First-principles data

According to LAK on r²SCAN geometries, an O atom (bonded to 3 In and 1 Zn; 3.63 Å from the defect) at interstitial H (charge +1; as a hydroxyl; nearest metals Zn at 2.6 Å, Zn at 2.6 Å, In at 2.8 Å, In at 2.9 Å and Ga at 3.2 Å) in amorphous InGaZnO4 of low density (5.24 g/cm³) (remark: such values missed their lab check; a learned potential made the glass) has a ¹⁷O quadrupole coupling C_Q (eQV_zz/h) of 2.15 MHz. At the HSE06 on r²SCAN geometries level, an O atom (bonded to 1 In, 1 Ga and 2 Zn; 3.35 Å from the defect) at an O vacancy holding one H (charge +1; as H on metal; the missing O was bonded to 2 In and 2 Zn; nearest metals In at 1.9 Å, Zn at 2.5 Å, In at 2.6 Å, Zn at 3.0 Å and Zn at 3.4 Å) in amorphous oxide with a metal composition of In:Ga:Zn = 1:1:2 (remark: such values missed their lab check; a learned potential made the glass) shows a ¹⁷O quadrupole coupling C_Q (eQV_zz/h) of 4.44 MHz. According to r2SCAN, an O atom (bonded to 1 Ga and 3 Zn; 3.54 Å from the defect) at an O vacancy holding one H (charge -1; as H on metal; the missing O was bonded to 1 In and 2 Ga; nearest metals Ga at 1.8 Å, Ga at 2.0 Å, Ga at 2.8 Å, In at 3.0 Å and Zn at 3.3 Å) in amorphous oxide with a metal composition of In:Ga:Zn = 1:3:2 (remark: such values missed their lab check; a learned potential made the glass; metals trap two of the electrons, and in HSE06 such forms are almost never as stable as charge +1; includes a lasting rearrangement of the glass) has a ¹⁷O quadrupole coupling C_Q (eQV_zz/h) of 2.95 MHz and a quadrupolar asymmetry parameter ηQ of 0.52. According to r2SCAN, an O atom (bonded to 3 In; 3.03 Å from the defect) at an O vacancy (charge +2; the missing O was bonded to 3 In; nearest metals In at 2.2 Å, In at 2.4 Å, In at 2.6 Å, In at 3.2 Å and In at 3.6 Å) in amorphous In2O3 (remark: such values missed their lab check; a learned potential made the glass) has a ¹⁷O quadrupole coupling C_Q (eQV_zz/h) of 5.60 MHz and a quadrupolar asymmetry parameter ηQ of 0.65. At the HSE06 on r²SCAN geometries level, an O atom (bonded to 1 In and 3 Zn; 3.20 Å from the defect) at interstitial H (charge -1; as a hydroxyl; nearest metals Zn at 2.5 Å, Ga at 2.9 Å, In at 2.9 Å, Ga at 2.9 Å and In at 3.0 Å) in amorphous In-Ga-Zn oxide (In:Ga:Zn = 3:1:2) (remark: such values missed their lab check; a learned potential made the glass; it may ionize in a larger cell; metals trap two of the electrons, and in HSE06 such forms are almost never as stable as charge +1) shows a ¹⁷O quadrupole coupling C_Q (eQV_zz/h) of 3.11 MHz. According to LAK on r²SCAN geometries, an O atom (bonded to 3 Ga; 3.99 Å from the defect) at an O vacancy (charge +2; the missing O was bonded to 3 Ga; nearest metals Ga at 2.1 Å, Ga at 2.6 Å, Ga at 2.7 Å, Ga at 3.1 Å and Ga at 3.4 Å) in amorphous In-Ga mixed oxide with a molar In-to-Ga ratio of 1:5 (remark: such values missed their lab check; a learned potential made the glass; includes a lasting rearrangement of the glass) has a ¹⁷O quadrupole coupling C_Q (eQV_zz/h) of 4.31 MHz. According to HSE06 on r²SCAN geometries, an O atom (bonded to 1 Ga and 2 Zn at 1.81 to 1.93 Å) in amorphous oxide with a metal composition of In:Ga:Zn = 1:3:6 (defect-free, melt-quenched sample 1) (remark: such values missed their lab check; a learned potential made the glass) has a ¹⁷O quadrupole coupling C_Q (eQV_zz/h) of 5.29 MHz. At the LAK on r²SCAN geometries level, an O atom (bonded to 2 In and 1 Zn; 3.07 Å from the defect) at an O vacancy (charge 0; the missing O was bonded to 3 In and 1 Zn; nearest metals In at 1.2 Å, Zn at 2.1 Å, In at 2.3 Å, In at 3.1 Å and In at 3.2 Å) in amorphous In-Zn mixed oxide with a molar In-to-Zn ratio of 1:2 (remark: such values missed their lab check; a learned potential made the glass; the structure isn't a minimum in HSE06) shows a ¹⁷O quadrupole coupling C_Q (eQV_zz/h) of -3.26 MHz.